First-principles data

[PBE] ZrVZn (Imma) (remark: doubtful: the cell and its end members may not have kept one structure): ΔE_mix vs. Fd-3m ZrV2 and Fd-3m ZrZn2 = 20.36 meV atom⁻¹